Computed values

Ba3Y2O6 [I4/mmm], Y on Ba's site, site 2a at 0 0 0
functional: r²SCAN with HSE06 band edges
remark: further charges may be stable
unpaired electrons (charge +1): 0.00
unpaired electrons (charge 0): 1

β-GeSe2, As atom occupying a Ge lattice site (As_Ge), site 4e at 0.16 0.5 0.3
functional: DD-RSH-CAM
zero phonon line (electron capture at charge +1): 1.64 eV
relaxation energy (electron capture at charge +1): 0.69 eV
mean phonon energy (electron capture at charge +1): 24 meV
lower bound on the Huang Rhys factor (electron capture at charge +1): 28.3
classical barrier to nonradiative capture (electron capture at charge +1): 0.33 eV
emission peak if radiative (electron capture at charge +1): 0.95 eV

Lu0.35Bi0.65VO4 [#88], randomly mixed alloy
functional: DFT-HSE06
calculated band gap: 3.45 eV

Mg3(BO3)F3 [#176], F-on-O antisite (F_O)
functional: r²SCAN with HSE06 band edges
zero phonon line (hole capture at charge -1): 5.01 eV
relaxation energy (hole capture at charge -1): 2.20 eV
mean phonon energy (hole capture at charge -1): 100 meV
lower bound on the Huang Rhys factor (hole capture at charge -1): 22.0
classical barrier to nonradiative capture (hole capture at charge -1): 0.89 eV
emission peak if radiative (hole capture at charge -1): 2.81 eV

Ca2CuZn2P3 [P63/mmc], Eu on Ca's site, in the growth that favours it most
functional: r²SCAN with HSE06 band edges
formation energy with Fermi level at valence band top (charge +1): 0.35 eV
formation energy with Fermi level at valence band top (charge 0): 0.02 eV

VB2O4 [C2/c], (010) surface, ending in VO2 over 2 B
functional: r²SCAN+U
outer atoms move out from slab middle (O): -0.06 Å
outer atoms move out from slab middle (V): -0.13 Å

(111)-oriented Sr2CoTaO6 surface [#225], top layer a half layer of Co, then SrO3, from the bulk band edges
functional: r²SCAN+U
electron affinity: 2.58 eV

NaZnP [#129], Zn self-interstitial (Zn_i), in the growth that favours it most
functional: r²SCAN with HSE06 band edges
remark: further charges may be stable
formation energy with Fermi level in mid gap: 3.00 eV

BiCuF6 [#148], neutral vacant F site (Va_F), F-rich
functional: DFT-r2SCAN
formation energy: 1.80 eV

SrMg2S3 [#164], Ni atom occupying a Mg lattice site (Ni_Mg)
functional: DFT-HSE06
transition level above valence band (+1/0): 0.15 eV
transition level below conduction band (+1/0): 3.38 eV
transition level above valence band (0/-1): 2.36 eV
transition level below conduction band (0/-1): 1.17 eV

(10-10)-oriented GdAuSn surface [#186], top layer a half layer of Gd, then AuSn
functional: DFT-r2SCAN
surface energy: 1.35 J/m2

(100)-oriented AlCrTaO6 surface [#102], top layer 3 O, then AlCrTa, from the bulk band edges
functional: DFT-HSE06
ionization potential: 7.48 eV